Calculated properties

RuO adsorbed on Ru(0001) precovered with 5.9 I per nm², 1.02 nm² cell | rev-vdW-DF2 | net Bader charge on the adsorbate: -0.35 e | work function change on adsorption: 0.14 eV | highest harmonic wavenumber of the adsorbate: 609 cm-1
aniline adsorbed on amorphous Si2N2O with 1.7 NH2, 3.4 OH and 3.4 NH per nm², adsorbed without dissociation, 0.85/nm² | r²SCAN+rVV10 (remark: one small patch, and a learned potential made the glass; the surface is metastable, as it has a lower form) | net Bader charge on the adsorbate: 0.05 e | vacuum level shift on adsorption: 0.10 eV
Co(CO)4(ads) on CoSi2(111) with Si termination and a precoverage of 16.1 Si/nm², periodic surface cell of 1.12 square nanometres | rev-vdW-DF2 | net Bader charge on the adsorbate: -0.18 e | work function change on adsorption: -0.30 eV | highest harmonic wavenumber of the adsorbate: 2074 cm-1
W(CH) on W(110) | rev-vdW-DF2 | net Bader charge on the adsorbate: -0.91 e | work function change on adsorption (one adsorbate per 1.14 nm²): -0.56 eV | highest harmonic wavenumber of the adsorbate: 2901 cm-1